Calculated properties

compound & space group & method & remark & formation energy from the elements [eV per atom] \\
\hline
Nb2Cr3C2 & C2/m, No. 12 & HSE06 & - & 0.18 \\
MgZnS2 & P3m1, No. 156 & PET-OMat-S (machine-learned potential) & - & -1.11 \\
Hf3FeRh2 & P4/mmm, No. 123 & LDA & doubtful: it includes the strain energy of another functional's geometry & -0.72 \\
V5RhPt4 & P4/mmm, No. 123 & r²SCAN & - & -0.57 \\